DFT results

VMnAl2 in F-43m, -3% uniaxial strain along [110], other dimensions held by HSE06 -> calculated direct band gap 0.676 eV, strain energy 9.672 meV atom⁻¹, uniaxial stress σ (positive in tension) -8.947 GPa